Simulation summary

formula & symmetry & case & method & remark & result & experimental value \\
\hline
Nb$_2$Au intermetallic & - & (100)-oriented film, approximately 8 Å thick & HSE06 hybrid DFT & - & work function 3.66 eV & - \\
monoclinic magnesium cadmium zinc oxide (Mg$_2$CdZn$_2$O$_5$) & C2 & indium-for-cadmium substitution (InCd), 1 out of 4 & r2SCAN meta-GGA & - & unit-cell parameter a 10.39 Å; cell length b 4.670 Å; c lattice constant 7.364 Å; ⟨d⟩ from the doped site to its 4 NNs 2.097 Å; lattice volume change on a per-atom basis 0.532 % & - \\
monoclinic Au$_2$Ag$_8$In intermetallic & C2/m & (100)-oriented surface, 14.2 Å thin film & AM05 & - & work function 4.40 eV & - \\
tetragonal calcium copper nitride (Ca$_2$CuN$_2$) & I4/mmm & neutral calcium vacancy (VCa), 25-atom supercell, referenced to the pure elements & r2SCAN meta-GGA & - & formation enthalpy 5.91 eV & - \\
Sc5CoAg4 & P4/mmm & (110) surface, 9.2 Å film & r2SCAN+rVV10 & - & work function 3.66 eV & - \\
hexagonal Au$_5$Cu intermetallic & P$\bar{6}$2m & (10$\bar{1}$0)-oriented surface, 4.2 Å thin film & DFT (PBEsol) & - & DOS near E$_F$ (about ±0.2 eV) 0.252 states/eV per atom & - \\
monoclinic La$_6$NSe$_3$S$_2$ (010) & C2/m & 12.3 Å thin film & PET-OMAD-S (machine-learned potential) & - & surface energy γ 0.73 J/m2 & - \\
diyttrium carbide & - & (11$\bar{2}$0)-oriented film, approximately 7 Å thick & MGGAC & - & work function 2.85 eV & - \\
tetragonal barium calcium telluride (BaCaTe$_4$) & P4/nbm & - & AM05 & doubtful: it includes the strain energy of another functional's geometry & formation energy from the elements -1.11 eV/atom & - \\
CrB-type yttrium monosilicide & - & arsenic-for-silicon substitution (AsSi), 1 out of 16 & HSE06 hybrid DFT & - & DOS near E$_F$ (about ±0.4 eV) 0.406 states/eV per atom & - \\
monoclinic barium silver bismuth sulfide (Ba$_2$Ag$_5$BiS$_6$) & C2/m & selenium-for-sulfur substitution (SeS) (next to 1 Ag, 3 Ba and 2 Bi), 1 out of 18 & AM05 & doubtful: it includes the strain energy of another functional's geometry & substitution energy E$_{sub}$ 0.02 eV & - \\
tetragonal nickel germanide (Ni$_3$Ge) & I4/mmm & - & DFT-LDA & doubtful: it includes the strain energy of another functional's geometry & formation energy from the elements -0.25 eV/atom & Ni3Ge (Pm-3m): formation enthalpy = -117 kJ/mol, or -0.303 eV/atom \\
rhombohedral sodium lutetium selenide (NaLuSe$_2$) & R$\bar{3}$m & (11$\bar{2}$0)-oriented surface, 10.0 Å thin film & r2SCAN meta-GGA & - & nearest-neighbor distance averaged over all atoms 2.773 Å; distance between the top and bottom atomic planes of the slab 8.275 Å; smallest interatomic separation 2.665 Å & - \\
CaCuBi & P-62m & (10-10) surface, 18.6 Å film & r2SCAN meta-GGA & - & work function 2.47 eV & - \\
strontium hexafluorotitanate & - & (110)-oriented film, thickness ≈ 9 Å, indices referred to the ordered cell, H substituted for the outermost F & r2SCAN meta-GGA & - & maximum local spin moment 0.059 Bohr magnetons & - \\
tetragonal barium tin phosphide (Ba$_4$SnP) & P4/mmm & (101)-oriented surface, 18.2 Å thin film & HSE06 hybrid DFT & - & computed band gap 0.00 eV & - \\
Bi2SSeTe & P21/m, monoclinic & - & r2SCAN+D3(BJ) & - & formation energy from the elements -0.38 eV/atom & - \\
RhNaRb$_{2}$F$_{6}$ & Fm$\bar{3}$m, no. 225 & (1 1 0) facet, t$_{film}$ = 9.0 Å & HSE06 hybrid DFT & - & surface energy γ 0.45 J/m2 & - \\
cubic MgZrPdZn intermetallic & F$\bar{4}$3m & - & r2SCAN meta-GGA & - & DOS near E$_F$ (about ±0.2 eV) 0.477 states/eV per atom; ⟨v$_F$⟩ 4.225 10⁵ m/s & - \\
anti-ThCr2Si2-type Gd$_2$BiO$_2$ & - & - & vdW-DF-cx+U & - & DOS near E$_F$ (about ±0.4 eV) 0.126 states/eV per atom; spin polarization around the Fermi energy -0.84 %; maximum local spin moment 6.851 Bohr magnetons & - \\
FrMnF3 & Pm-3m & neutral F vacancy, 30-atom cell & DFT (PBEsol) & - & total magnetization of the cell 1 Bohr magnetons; maximum local spin moment 4.348 Bohr magnetons & - \\
triclinic Ga$_5$Al$_3$P$_5$As$_3$ & P1 & zinc-for-aluminum substitution (ZnAl) (next to 1 As, 1 Ga and 2 P), 1 out of 6 & HSE06 hybrid DFT & doubtful: it includes the strain energy of another functional's geometry & substitution energy E$_{sub}$ 1.27 eV & - \\
Nb2Co & I4/mcm & - & r2SCAN+rVV10 & - & DOS near E$_F$ (about ±0.2 eV) 0.851 states/eV per atom & - \\
tetragonal Ti$_4$TaFe$_5$ intermetallic & P4/mmm & (110)-oriented surface, 6.2 Å thin film & r2SCAN meta-GGA & doubtful & surface energy γ 2.41 J/m2 & - \\